* H-terminated Ge(001)-(2×1), reaction GaCH3(g) + H* → GaH(CH3)* (insertion in a surface bond) at a surface Ge atom, 2.56 nm² supercell: rev-vdW-DF2//r²SCAN+rVV10 (remark: not checked against measurements; a lower path may exist) activation barrier from the adsorbed state 0.59 eV, TS energy vs. separated reactants 0.06 eV, activation energy for the back reaction 1.27 eV
* amorphous SiO2 with a surface OH density of 4.1 nm⁻², etch step (*O)3SiF + HBr(g) → (*O)2SiBrF + *OH (HBr breaking the Si-O back bond), at the Si atom initially bonded to one F (1.58 Å) and three O (1.60, 1.61, 1.63 Å), 1.63 Å bond cleaved, 1.45 nm² surface cell: HSE06-D3(BJ)//r²SCAN+rVV10 with a ωB97M-V cluster correction (remark: r2SCAN+rVV10 missed its lab check on barriers; one patch of a glass that a learned potential made; one site of one small amorphous model; the reference surface relaxed to a lower form; the surface is metastable, as it has a lower form) energy barrier from the adsorbed reactants to the transition state 1.33 eV, ETS (relative to separated reactants) 1.01 eV, energy barrier for the reverse reaction 1.60 eV, effective activation energy Ea,eff (greatest rise from any state to any later state) 1.33 eV
* unpassivated GaN(10-10) surface, reaction WF6 → WF5* + F* (dissociative adsorption), 0.99 nm² supercell: HSE06-D3(BJ)//r²SCAN+rVV10 (remark: r2SCAN+rVV10 missed its lab check on barriers; a higher saddle may lie on the way; the saddle covers only a later part of the step) activation barrier from the adsorbed state 0.16 eV, TS energy vs. separated reactants -2.40 eV
* diamond(111), with one H on each top C atom, etch step (*C)3CH + Cl(g) → (*C)3C• + HCl(g) (Cl• taking H), 0.88 nm² cell: RPBE//r²SCAN+rVV10 (remark: r2SCAN+rVV10 missed its lab check on barriers; no saddle was found; semilocal DFT tends to lower or remove radicals' barriers; the gas has taken charge in one state, which semilocal DFT tends to put too low) intrinsic activation energy (relative to the adsorbed reactant) 0.80 eV
* otherwise clean Si0.5Ge0.5(001)-(2×1) coherently strained to Si (−2.0% strain), reaction NH* → N* + H* (decomposition of an adsorbed fragment; the group's H moves to a surface Ge atom that is two bonds from its site) bridging the two atoms of one dimer (Si and Si), 2.36 nm² supercell: RPBE//r²SCAN+rVV10 (remark: r2SCAN+rVV10 missed its lab check on barriers; one random arrangement of the alloy) activation energy Ea 1.90 eV, activation energy for the back reaction 1.58 eV
* amorphous HfO2 with 6.7 F per nm², etch step *HfF4 + HF(g) → *HfF4-F + H (on 1 O), where F is shared with Hf (HF splitting its H-F bond), at a site where one Hf atom starts bonded to O at 1.96, O at 2.03, O at 2.03, F at 2.16, F at 2.18, F at 2.25, F at 2.43 Å, 1.19 nm² cell: HSE06-D3(BJ)//r²SCAN+rVV10 (remark: not checked against measurements; a barrierless path may exist; a higher saddle may lie on the way; one patch of a glass that a learned potential made; one site of one small amorphous model; the saddle covers only a later part of the step; the surface is metastable, as it has a lower form) intrinsic activation energy (relative to the adsorbed reactant) 0.38 eV, ETS relative to the separated reactants -0.69 eV
* β-Si3N4(0001) functionalized with 6.0 NH2 and 6.0 NH per square nanometer, reaction N-SiH2(NHtBu)* + N → N-SiH(NHtBu)* + NH (hydrogen abstraction by a radical; following N-H* + SiH2(NHtBu)2 → N-SiH2(NHtBu)* + tBuNH2; the grafted Si is bonded to one NH of the surface), cell area 1.50 nm²: r²SCAN+rVV10 (remark: not checked against measurements) Ea (from the adsorbed state) 0.46 eV, energy of the transition state with respect to the infinitely separated reactants 0.29 eV, back-reaction barrier from the surface-bound products 0.21 eV, overall energy barrier including desorption (largest rise from any state to a subsequent one) 0.53 eV
* (100) crystal plane of beta-phase ZrF4, as a surface, ligand transfer F* + GaCl3 → Cl* + GaFCl2, which hands Cl to a top Zr atom (originally bonded to 6 F), 1.54 nm² supercell: ωB97M-V//r²SCAN+rVV10 (remark: r2SCAN+rVV10 missed its lab check on barriers; a higher saddle may lie on the way) intrinsic activation energy (relative to the adsorbed reactant) 0.48 eV, ETS relative to the separated reactants -0.81 eV, energy barrier of the back reaction from the adsorbed products 0.09 eV, overall barrier including desorption (largest rise from any state to a later one) 1.93 eV
* otherwise clean AlN(10-10), reaction Al(CH3)2* + H* → AlCH3* + CH4(g) (elimination from an adsorbed fragment; the group's CH3 leaves with the other site's H) at two bonded surface atoms (Al-H and N-Al(CH3)2), 1.23 nm² cell: HSE06-D3(BJ)//r²SCAN+rVV10 (remark: not checked against measurements; a higher saddle may lie on the way; the forward barrier counts from a state in which a bond has already changed; the saddle covers only a later part of the step; the surface rearranged as it relaxed) forward activation energy Ea (from the initial state) 2.21 eV
* H:Si(100)-2×1 with both atoms of every dimer singly terminated, reaction Si-H* + AlEt3 → Si-Et* + AlHEt2 (ligand's swap with surface hydrogen), cell area 1.18 nm²: rev-vdW-DF2//r²SCAN+rVV10 (remark: not checked against measurements) Ea (from the adsorbed state) 0.88 eV, energy of the transition state with respect to the infinitely separated reactants 0.18 eV, back-reaction barrier from the surface-bound products 0.86 eV, overall energy barrier including desorption (largest rise from any state to a subsequent one) 0.88 eV
* 4H-SiC(11-20), bare, etch step Cl2(g) → 2 Cl (each on 1 Si) (Cl2 breaking its Cl-Cl bond), 1.07 nm² supercell: rev-vdW-DF2//r²SCAN+rVV10 (remark: not checked against measurements; a spin crossing wasn't calculated; the path was followed in a higher electronic state; the saddle may be that of another motion) intrinsic activation energy (relative to the adsorbed reactant) 0.00 eV, ETS relative to the separated reactants -0.71 eV
* fluorinated α-Al2O3(0001), with 10.2 F per nm², ligand transfer F* + Al(CH3)3 → CH3* + AlF(CH3)2, which hands CH3 to a top Al atom (originally bonded to 2 O and 2 F; already with 2 CH3 in place of as many F), 1.37 nm² cell: r²SCAN+rVV10 (remark: this method missed its lab check on barriers; a lower path may exist; the barrier may be largely the molecule's release from another site; the starting surface has a lower form) intrinsic activation energy (relative to the adsorbed reactant) 1.92 eV, ETS relative to the separated reactants 0.75 eV, energy barrier of the back reaction from the adsorbed products 0.22 eV
* clean (11-20)-oriented InN surface, reaction C3H8(g) → CH(CH3)2* + H* (dissociative adsorption; CH(CH3)2 goes to the In atom and H to the N atom) at two bonded surface atoms (bare In and bare N), 1.40 nm² supercell: rev-vdW-DF2//r²SCAN+rVV10 (remark: r2SCAN+rVV10 missed its lab check on barriers; the saddle covers only part of the step) activation barrier from the adsorbed state 1.25 eV, TS energy vs. separated reactants 0.88 eV
* hydroxyl-covered (0001) face of hexagonal La2O3 with an areal density of 10.0 OH nm⁻², reaction O-H* + Ti(NMe2)4 → O-Ti(NMe2)3* + HNMe2 (first ligand exchange), 1.20 nm² supercell: r²SCAN+rVV10 (remark: this method missed its lab check on barriers) activation barrier from the adsorbed state 0.27 eV, TS energy vs. separated reactants -1.11 eV, reverse barrier height with respect to the products in their adsorbed state 0.83 eV, overall energy barrier including desorption (largest rise from any state to a later one) 0.29 eV
* α-AlF3(01-12) decorated with a single added AlF3 unit, ligand transfer F* + SOCl2 → Cl* + SOFCl, which hands Cl to the added Al atom (originally bonded to 5 F), 1.92 nm² supercell: RPBE//r²SCAN+rVV10 (remark: r2SCAN+rVV10 missed its lab check on barriers; a lower path may exist; the barrier may be largely the molecule's release from another site) intrinsic activation energy (relative to the adsorbed reactant) 2.46 eV, ETS relative to the separated reactants 2.14 eV, energy barrier of the back reaction from the adsorbed products 1.89 eV
* otherwise bare InP(110), reaction SH* → S* + H* (decomposition of an adsorbed fragment; the group's H moves to a surface P atom that is three or more bonds from its site, and its S atom bonds to a surface In atom that is two bonds from its site) at two bonded surface atoms (In-SH and P-H), 1.47 nm² supercell: HSE06-D3(BJ)//r²SCAN+rVV10 (remark: r2SCAN+rVV10 missed its lab check on barriers) forward barrier from the beginning of the reaction path 0.65 eV, reverse activation energy, taken as the largest rise from a minimum to a saddle point 0.09 eV
* clean InAs(001)-(2×4)β2, reaction Sb(CH3)3(g) → Sb(CH3)2* + CH3* (dissociative adsorption) at the two atoms of one dimer (bare As and bare As), upper dimer, 2.96 nm² supercell: rev-vdW-DF2//r²SCAN+rVV10 (remark: r2SCAN+rVV10 missed its lab check on barriers; a higher saddle may lie on the way; the adsorbed state is at another site; the saddle covers only part of the step) activation barrier from the adsorbed state 2.26 eV
* bare GaAs(111)B surface in its (2×2) phase, reaction Zn(CH3)2(g) → ZnCH3* + CH3* (dissociative adsorption) at two atoms of one trimer (bare As and bare As), 1.66 nm² supercell: HSE06-D3(BJ)//r²SCAN+rVV10 (remark: r2SCAN+rVV10 missed its lab check on barriers) activation barrier from the adsorbed state 0.83 eV, TS energy vs. separated reactants 0.31 eV, activation energy for the back reaction 1.43 eV, ΔE‡_overall, largest rise from any state to a subsequent one 0.83 eV
* (111) crystal plane of beta-phase PbF2, as a surface, ligand transfer F* + Si(CH3)4 → CH3* + SiF(CH3)3, which hands CH3 to a top Pb atom (originally bonded to 7 F), 1.35 nm² supercell: HSE06-D3(BJ)//r²SCAN+rVV10 (remark: r2SCAN+rVV10 missed its lab check on barriers; a lower path may exist; a surface atom is also pulled from its site) intrinsic activation energy (relative to the adsorbed reactant) 1.81 eV, ETS relative to the separated reactants 1.34 eV, overall barrier including desorption (largest rise from any state to a later one) 1.81 eV
* glassy Hf2Si2O5N2, reaction Hf-O + H2 → Hf-H + H-O of one molecule with one Hf-O bond, one representative reaction site, r(Hf–O) = 2.17 Å, first shell of attacked Hf: 6 O + 1 N, of leaving O: 1 Si + 2 Hf, at 98° and 121° from the O–Hf bond: PBE0-D3(BJ) on r²SCAN+rVV10 geometries (remark: barely checked against measurements; a learned potential made the glass; other bonds change too; probably about 0.2 eV too low, to judge by coupled cluster on molecules; the search is unsure in glasses with a metal; includes the molecule's move from another atom, where it may react more easily; the attacked bond doesn't fully break) Ea (from the molecule's lowest state next to the bond) 1.48 eV
* clean Ti(0001), reaction CoCp(CO)2 → Co(C5H5)(CO)* + CO* (dissociative adsorption), 1.19 nm² supercell: rev-vdW-DF2//r²SCAN+rVV10 (remark: r2SCAN+rVV10 missed its lab check on barriers; its electronic state is in doubt; may bind too weakly, as it quenches the slab's magnetism in r2SCAN+rVV10; r2SCAN+rVV10's magnetism here may be an artefact) activation barrier from the adsorbed state 0.72 eV
* monolayer MoSe2, etch step ClF3(g) → ClF2 (near the surface, with no covalent bond to it) + F (on 1 Se), where the ClF2 is held as an anion (ClF3 breaking its Cl-F bond), 1.51 nm² cell: r²SCAN+rVV10 (remark: not checked against measurements) energy barrier from the adsorbed reactants to the transition state 0.23 eV, ETS (relative to separated reactants) -0.21 eV, energy barrier for the reverse reaction 0.70 eV
* H-covered GaP(001)-2×2, reaction Ga(C2H5)3(g) + H* → Ga(C2H5)2* + C2H6(g) (exchange with a surface group; the molecule's C atom bonds to the surface group's H atom, and the rest of the molecule stays on the surface) at a surface P atom, one H on each dimer, 1.18 nm² cell: ωB97M-V//r²SCAN+rVV10 (remark: not checked against measurements) activation barrier from the adsorbed state 1.15 eV, TS energy vs. separated reactants -0.13 eV, reverse barrier height with respect to the products in their adsorbed state 1.37 eV
* fluorinated bixbyite In2O3(111), with 3.4 F per nm², ligand transfer F* + Al(CH3)3 → CH3* + AlF(CH3)2, which hands CH3 to a top In atom (originally bonded to 3 O and 3 F; already with 1 CH3 in place of as many F), 1.78 nm² cell: ωB97M-V//r²SCAN+rVV10 (remark: r2SCAN+rVV10 missed its lab check on barriers; a higher saddle may lie on the way; other bonds change too; the barrier may be largely the molecule's release from another site; the reagent may bind far more strongly at the surface's O) intrinsic activation energy (relative to the adsorbed reactant) 1.32 eV, overall barrier including desorption (largest rise from any state to a later one) 2.53 eV
* HfF4(100) facet, ligand transfer F* + BF2Cl → Cl* + BF3, which hands Cl to a top Hf atom (originally bonded to 6 F), 1.52 nm² supercell: RPBE//r²SCAN+rVV10 (remark: r2SCAN+rVV10 missed its lab check on barriers) intrinsic activation energy (relative to the adsorbed reactant) -0.29 eV, ETS relative to the separated reactants 0.38 eV, energy barrier of the back reaction from the adsorbed products -0.06 eV
* amorphous Si2N2O surface with 1.7 NH2/nm², 3.4 OH/nm² and 3.4 NH/nm², etch step (*NH)2(*O)Si(OH) + HF(g) + HF(g) → (*NH)2(*O)SiF + HF(g) + H2O(g) (HF replacing OH, with a second HF as the proton's relay), at the Si atom initially bonded to two O (1.62, 1.66 Å) and two N (1.70, 1.73 Å), 1.62 Å bond cleaved, 1.18 nm² surface cell: RPBE//r²SCAN+rVV10 (remark: r2SCAN+rVV10 missed its lab check on barriers; a higher saddle may lie on the way; its edge-sharing tetrahedra may be unusually reactive; one patch of a glass that a learned potential made; one site of one small amorphous model; the saddle covers only a later part of the step; the surface is metastable, as it has a lower form) energy barrier from the adsorbed reactants to the transition state 1.48 eV, ETS (relative to separated reactants) 0.51 eV
* clean NiO(100) slab, etch step SF6(g) → 2 F (each on 1 Ni) + SF4 (on 1 Ni), where the SF4 is held only through its F, with no bond from its S to the surface (SF6 breaking its S-F bond), 1.38 nm² supercell: RPBE//r²SCAN+rVV10 (remark: not checked against measurements; a barrierless path may exist; a spin crossing wasn't calculated; a structure isn't fully relaxed; its electronic state is in doubt; no Hubbard U) intrinsic activation energy (relative to the adsorbed reactant) 0.17 eV, ETS relative to the separated reactants 0.45 eV, energy barrier for the back reaction 1.74 eV, max_(i<j) (Ej − Ei) along the reaction path 0.45 eV
* clean (110)-oriented InAs surface, reaction Sb (adatom) + As (top layer) → Sb (top layer) + As (adatom) (an adatom's exchange into the top layer), 1.57 nm² supercell: RPBE//r²SCAN+rVV10 (remark: not checked against measurements) activation energy Ea 0.69 eV, barrier for the back reaction out of an intermediate 0.60 eV
* glassy GeS2, reaction S-S + HCl → S-Cl + H-S of one molecule with one S-S bond, via the lowest-energy TS located among the bonds studied: r²SCAN+rVV10 (remark: barely checked against measurements; a learned potential made the glass; probably about 0.2 eV too low, to judge by coupled cluster on molecules; the molecule may have easier ways to react; a higher saddle may lie on the way) Ea (from the molecule's lowest state next to the bond) 1.23 eV